Calculated properties

r2SCAN predicts that HfScN₂ in P4/mmm, no. 123 (1/1 superlattice) has a density of states within about 0.4 eV of the Fermi energy of 0.207 states/eV per atom, a G_H of 189.7 GPa, an E_Hill of 454.8 GPa, a polycrystalline Poisson's ratio ν (Hill average) of 0.199, a polycrystalline longitudinal sound velocity of 7.428 km s⁻¹ and a transverse wave speed c_T in a polycrystalline solid of 4.554 km s⁻¹. PBE+D3(BJ) gives a 2D slab of Al₂PbGeI₂ (two monolayers in the same orientation, iodine above lead) a lattice parameter along the a axis of 4.000 Å, an average nearest-neighbor distance ⟨d_NN⟩ of 2.828 Å, a distance between the outermost atomic planes of 20.66 Å and a centre-to-centre interlayer spacing of 12.02 Å. r2SCAN+D3(BJ) gives a 2D slab of TaS₂ (2L, θ = 0°, S aligned over a deeper S atom) a lattice parameter along the a axis of 3.369 Å, an average nearest-neighbor distance ⟨d_NN⟩ of 2.466 Å, a distance between the outermost atomic planes of 8.985 Å and a centre-to-centre interlayer spacing of 5.949 Å. LDA predicts that Cd₃HgSe₂Te₂ in P3m1, no. 156 (remark: doubtful) has a G_H of 12.93 GPa, an E_Hill of 35.69 GPa, an elastic tensor component C11 of 66.20 GPa, an elastic tensor component C12 of 45.81 GPa, an elastic tensor component C13 of 34.90 GPa and an elastic tensor component C33 of 82.21 GPa. HSE06 gives cassiterite (SnO₂) a theoretical band gap of 2.40 eV. Experimentally, SnO2 (P42/mnm) has a band gap of 3.6 eV (rutile, single crystal). PBEsol gives In₄Al₂PNSb₄ in P4̄m2, no. 115 (2/2 superlattice) a ΔH_f of 0.03 eV per atom. PBE+D3(BJ) gives a 2D slab of InGaSeTe (remark: doubtful) an ionization potential (IP) of 4.88 eV. MACE-MPA-0 (machine-learned potential) gives EuCd₂SbAs in P3̄m1, no. 164 (2/2 superlattice) a B_0 of 45 GPa. SCAN predicts that Ca2TeSe in P4/mmm (1 + 1 superlattice) (remark: doubtful) has an electron effective mass m* of 0.36 mₑ. revPBE predicts that zinc blende GaSb in F4̄3m, no. 216 has a Vickers hardness predicted by an empirical model of 4.214 GPa, a polycrystalline longitudinal sound velocity of 3.924 km s⁻¹, a transverse wave speed c_T in a polycrystalline solid of 2.319 km s⁻¹ and a Debye temperature derived from elastic moduli of 244.4 K. Measurements on it find a microindentation hardness of 469 kgf/mm² (zinc blende, 20 g load, PMT-3 microhardness tester), a longitudinal speed of sound of 4.3 km/s, a transverse speed of sound of 2.52 km/s and a Debye temperature of 266 K (referred to 0 K). rev-vdW-DF2 gives a 2D slab of GeBiSbSe₄ (bilayer, one layer rotated by 180°, Se over deeper-lying Se) (remark: doubtful) an electron work function of 4.77 eV. PBE gives SnGeSeS in Pm (1 + 1 superlattice) an average nearest-neighbor distance around S (CN = 6) of 2.871 Å and an average nearest-neighbor distance around Se (CN = 6) of 2.952 Å.